Calculated properties

Crystal & Symmetry & Case & Method & Remark & Substitution energy E_sub [eV] \\
\hline
La3In5 & Cmcm & Sn_{In} (site 3 of 3), 1 in 20 & OFR2 & doubtful: it includes the strain energy of another functional's geometry & -0.51 \\
Zr2ZnGa3 & R-3m & Ti substituting for Zr, 1 in 8 & r2SCAN+SOC & - & 0.63 \\
ordered In0.5Ga0.5Te & - & Pb_{In} in a sheet, 1 in 9 & vdW-DF-cx & doubtful: it includes the strain energy of another functional's geometry & 1.11 \\
Al5S8 & F-43m & C_{S} (3-fold site), 1 in 32 & DFT-LDA & doubtful: it includes the strain energy of another functional's geometry & 1.96 \\